Computed values

DFT-PBEsol gives the coincidence interface of NiAl(110) with Al-terminated α-Al2O3(0001) (domain-matched at 8:5 surface unit cells, 0° twist, Al2O3 carrying strains of -1.8% and -3.7%) (remark: not checked against measurements; an idealized interface; the partner is strained, as a thick film wouldn't be; a lower structure may exist; the conductor's atoms have changed the termination) a work of cleaving inside the NiAl, leaving its interfacial layer attached of 3.56 J/m^2.